Calculated properties

Task: estimate the r2SCAN-L result for Cr8Ru [I4/mmm] (remark: doubtful: it includes the strain energy of another functional's geometry).
Answer: formation enthalpy 0.11 eV per atom

Task: estimate the MACE-MPA-0+D3(BJ) (machine-learned potential) result for CsCdInP2 [C2/m].
Answer: formation enthalpy -0.25 eV per atom

Q: What does SevenNet-l3i5 (machine-learned potential) give for Fe2Co [I4/mmm]?
A: The formation enthalpy is -0.16 eV per atom.

Q: What does DFT-PBEsol give for Y6CoBi2 [P-62m]?
A: The formation enthalpy is -0.52 eV per atom.

Task: estimate the DFT (LDA) result for a nanosheet of Ge2ZrF8 [C2/m] (layer count 1) (remark: doubtful: it includes the strain energy of another functional's geometry).
Answer: formation enthalpy -2.97 eV per atom

Q: What does r2SCAN-L give for ordered Sr0.7Ca0.3 [C2/m]?
A: The formation enthalpy is 0.01 eV per atom.

Task: estimate the rVV10 result for ordered Al2Se2.5S0.5 [Cm].
Answer: formation enthalpy -0.87 eV per atom

Q: What does MACE-MPA-0 (machine-learned potential) give for Y3AgCu2 [P4/mmm]?
A: The formation enthalpy is -0.28 eV per atom.

Task: estimate the DFT (LDA) result for a nanosheet of ordered GaTe0.5Se0.5 [C2/m] (layer count 1) (remark: doubtful: it includes the strain energy of another functional's geometry).
Answer: formation enthalpy -0.38 eV per atom

Q: What does rVV10 give for RuSe2 [C2/m]?
A: The formation enthalpy is -0.30 eV per atom.
When RuSe2 (Pa-3) is measured, the formation enthalpy is -38.6 kcal/mol (298 K).

Q: What does r2SCAN+D3(BJ) give for Ta2ZnBrCl5 [Cm]?
A: The formation enthalpy is -1.15 eV per atom.

Q: What does DFT-PBEsol give for TlMnVCl6 [P312]?
A: The formation enthalpy is -1.15 eV per atom.

Q: What does DFT-HSE06 give for PdSbF6 [Fm-3m] (remark: doubtful: it includes the strain energy of another functional's geometry)?
A: The formation enthalpy is -1.85 eV per atom.

Q: What does DFT-PBEsol give for Hf4AlC2Te [P-6m2]?
A: The formation enthalpy is -0.80 eV per atom.

Task: estimate the DFT-PBEsol result for SrLaVO4 [Cmcm].
Answer: formation enthalpy -2.97 eV per atom

Task: estimate the DFT-PBEsol result for KAsF6 [C2/m].
Answer: formation enthalpy -2.45 eV per atom

Q: What does DFT (LDA) give for Zr4TiZn [P4/mmm] (remark: doubtful: it includes the strain energy of another functional's geometry)?
A: The formation enthalpy is -0.03 eV per atom.

Task: estimate the DFT-PBEsol result for Sc3Pt2In [P4/mmm].
Answer: formation enthalpy -0.97 eV per atom

Task: estimate the DFT-PBEsol result for Pt5Au [P4/mmm].
Answer: formation enthalpy 0.03 eV per atom

Task: estimate the DFT-HSE06 result for Mg3Sc4Hf [P4/mmm] (remark: doubtful: it includes the strain energy of another functional's geometry).
Answer: formation enthalpy -0.03 eV per atom

Task: estimate the DFT-r2SCAN result for ordered GeSe0.5Te0.5 [R3m].
Answer: formation enthalpy -0.09 eV per atom

Task: estimate the DFT-r2SCAN result for Co3Ni2 [R-3m].
Answer: formation enthalpy -0.01 eV per atom

Q: What does DFT-r2SCAN give for CrMo5Ge2 [P-4m2]?
A: The formation enthalpy is -0.08 eV per atom.

Task: estimate the PET-OMAD-S (machine-learned potential) result for Ba2ZnPAs [P21/m].
Answer: formation enthalpy -0.87 eV per atom